Computed values

* BaYB12 (Fm-3m), neutral B vacancy, 56-atom cell, from the pure elements: r2SCAN+D3(BJ) formation energy 4.09 eV
* SrMg₅Se₆ (C2/m, #12): HSE06 volume 22.1 Å³/atom
* Ca₂ScO₃(001) surface (Immm, #71), 19.7 Å thick film: GGA-PBEsol density of states within about 0.2 eV of the Fermi level 0.301 states/eV per atom
* TiCuSn₄ (P4/mcc, #124), Ti-site Zr (Zr_Ti), 1/4 substitution: r²SCAN substitution energy 0.00 eV